Simulation summary

In5NP3As [Imm2] (-2% uniaxial strain along [100]) was studied in r2SCAN meta-GGA, where its lattice parameter a equals 4.095 Å, its b lattice parameter equals 4.013 Å, its c equals 28.78 Å, its density equals 5.308 g/cm³, its average nearest-neighbor distance ⟨d<sub>NN</sub>⟩ equals 2.457 Å and its shortest N–neighbor distance in the first coordination shell equals 2.262 Å. Within DD-r2SCANH, Ag2CdZrS4 [I-42m] (-1.5% biaxial strain in the (100) plane, other dimensions held) is found to have a calculated energy gap of 2.7 eV.